Computed values

We ran rev-vdW-DF2//r²SCAN+rVV10 on pyrrole adsorbed on amorphous Al2O3 with 7.2 OH per nm² (coverage 0.90 per nm², intact) (remark: not checked against measurements; one small patch, and a learned potential made the glass; the surface is metastable, as it has a lower form; a bond of the surface opens) and found that its ΔE$_{ads}$ (negative means binding) is -0.89 eV.
We ran HSE06-D3//r²SCAN+rVV10 on the β-Si$_3$N$_4$(0001) surface bearing 6.0 NH$_2$ and 6.0 NH per nm², with adsorbed HfF$_4$ (0.67 intact molecules per nm²) (remark: not checked against measurements) and found that its ΔE$_{ads}$ (negative means binding) is -1.59 eV.
When the CH$_4$/cubic TaN(100) adsorption system (bare surface, distorted) (0.65 intact molecules per nm²) is calculated with r²SCAN+rVV10 (remark: this method missed its lab check; the thin slab distorts; the surface is metastable, as it has a lower form), the ΔE$_{ads}$ (negative means binding) is -0.25 eV.
When H2O adsorbed on Mo(110) precovered with 2.3 (Cp) per nm² (1.75 nm² cell) is calculated with r²SCAN+rVV10//rev-vdW-DF2 (remark: the same calculation in rev-vdW-DF2 missed its lab check on clean surfaces), the binding energy to the surface (negative if bound) is -0.66 eV.